DFT results

Within r²SCAN with hybrid band edges, a-HfO1.71N0.19 deposited on MoS2 monolayer (remark: a learned potential made the glass; this method failed its lab check) is found to have an electron barrier height of 2.334 eV and a hole barrier height of 0.873 eV.

Within HSE06 hybrid DFT, the cubic AlSb (100)/tetragonal CdSnAs2 (100) interface, lattice match 3 (remark: not checked against measurements) is found to have a barrier height for holes going from the film to the substrate of 0.18 eV and a barrier height for electrons going from the substrate to the film of 1.54 eV.

Within r²SCAN+rVV10, a tetragonal LaOF (001)/cubic RuAl (100) stack (remark: an idealized interface; this method failed its lab check) is found to have a reciprocal of the relaxed-ion interface capacitance per unit area of 0.2 m²/F and an excess equivalent oxide thickness Δt_eq with ions relaxed in the field of 0.1 Å.

the ThO2 (110)–Sb (0001) interface was studied in r²SCAN+rVV10 (remark: this method failed a lab check: a work of adhesion's change between two substrates), where its interfacial cleavage energy equals 0.41 J/m², its interfacial work of adhesion (bounded above by 2γ of the metal) equals 0.41 J/m² and its wetting angle equals 69 °.

Within r²SCAN with HSE06 band edges, AlGaAs2 (001) covered by HfN (remark: this method failed a lab check: a barrier's change between two contacts on one III–V crystal; this method failed a lab check: a barrier's change between two nitrides or other such compounds on Si or Ge) is found to have a Schottky barrier height for electrons of 1.10 eV and a Schottky barrier height for holes of 0.64 eV.

Within dielectric-dependent PBE0, a-Sc0.6Al0.4O1.5 deposited on AlGaAs2 (remark: a learned potential made the glass; this method failed its lab check) is found to have a computed electronic band gap of the insulating layer of 6.452 eV.

O-terminated diamond (110) covered by Rh2Si was studied in r2SCAN meta-GGA, where its interfacial energy equals -0.21 J/m².

CdS (0001) covered by IrO2 was studied in r2SCAN meta-GGA, where its interfacial energy equals 0.20 J/m².